Calculated properties

Within CCSD(T)//ωB97X-D3(BJ), gaseous Mo(CO)3 (name: tricarbonylmolybdenum) is found to have an adiabatic electron affinity (EA_a) of 1.36 eV.
Within ωB97M-V//ωB97X-D3(BJ), gaseous Mo(CO)6 (name: hexacarbonylmolybdenum) is found to have an adiabatic electron affinity (EA_a) of 0.30 eV.
gaseous HfH2 (name: hafnium dihydride) was studied in CCSD(T)//ωB97X-D3(BJ), where its adiabatic electron affinity (EA_a) equals 0.67 eV.
gaseous CrCp(CO)2 (name: dicarbonyl(cyclopentadienyl)chromium) was studied in ωB97M-V//ωB97X-D3(BJ) (remark: not checked against measurements; a ground state's spin is unsure; spin-contaminated), where its adiabatic electron affinity (EA_a) equals 0.93 eV.
gaseous Ta(SH)3 (name: tris(sulfanyl)tantalum) was studied in r2SCAN-D4//ωB97X-D3(BJ) (remark: not checked against measurements; a ground state's spin is unsure; the neutral has a lower form; this method's vertical and adiabatic electronic energies are in an impossible order, so at least one is poor), where its EA (adiabatic, to the rearranged anion) equals 3.39 eV.
gaseous CoCl(NCMe) (name: (acetonitrile)chlorocobalt) was studied in ωB97M-V//ωB97X-D3(BJ) (remark: not checked against measurements; spin-contaminated), where its EA (adiabatic, to the rearranged anion) equals 0.90 eV.
gaseous S(NEt2)2 (name: bis(diethylamido)sulfur) was studied in ωB97M-V//ωB97X-D3(BJ) (remark: not checked against measurements; the ion is at best metastable), where its adiabatic electron affinity (anion is a weakly bound complex of fragments) equals -0.35 eV and its anion vertical detachment energy (anion consists of loosely bound fragments) equals 2.00 eV.
Within CCSD(T)//ωB97X-D3(BJ), gaseous GaMe2(tBu) (name: (tert-butyl)dimethylgallium) (remark: not checked against measurements; the ion is at best metastable) is found to have an adiabatic electron affinity (EA_a) of 0.09 eV and a vertical detachment energy of the anion of 0.82 eV.
gaseous VCp(OH) (name: (cyclopentadienyl)(hydroxo)vanadium) was studied in PBE0-D3(BJ)//ωB97X-D3(BJ) (remark: not checked against measurements; the ion is at best metastable), where its adiabatic electron affinity (EA_a) equals -0.18 eV and its vertical detachment energy of the anion equals 0.39 eV.
Within ωB97M-V//ωB97X-D3(BJ), gaseous Hf(NMe2)3(O2CH) (name: tris(dimethylamido)(formato)hafnium) (remark: not checked against measurements; the ion is at best metastable) is found to have an adiabatic electron affinity (EA_a) of -0.15 eV and a vertical detachment energy of the anion of 1.52 eV.
gaseous ScPhCl (name: chloro(phenyl)scandium) was studied in ωB97M-V//ωB97X-D3(BJ) (remark: not checked against measurements; spin-contaminated), where its EA (adiabatic, to the rearranged anion) equals 1.06 eV.
gaseous InMe3(OMe2) (name: (dimethyl ether)trimethylindium) was studied in CCSD(T)//ωB97X-D3(BJ) (remark: not checked against measurements; the ion is at best metastable; a dipole-bound anion wouldn't show in this basis), where its adiabatic electron affinity (anion is a weakly bound complex of fragments) equals -0.09 eV.